First-principles data

PBEsol run on Zn5Ag7Ba (Cm, no. 8) finished: density of states within about 0.4 eV of the Fermi energy = 0.372 states/eV per atom
r2SCAN run on MgPtAs (F-43m), (110) surface, 10.7 Å film finished: surface energy = 0.91 J/m^2
PBEsol run on PbCdNa2O4 (P2/m, no. 10), neutral missing Na atom (V_Na) (site 2 of 2), supercell size: 32 atoms finished: total magnetization of the cell = 1 μB, largest atomic spin magnetic moment = 0.118 μB
r2SCAN run on AlCo2YC (Cmcm, no. 63), substitutional Hf on the Y site (Hf_Y), sublattice concentration 1/6 finished: density of states within about 0.4 eV of the Fermi energy = 0.544 states/eV per atom